r2SCAN gives La2GaCu3O6 in C2/m (remark: doubtful: the cell and its end members may not have kept one structure) a LaCuO2–GaCuO2 mixing energy (R-3m endmembers as reference) of 96.75 meV atom⁻¹.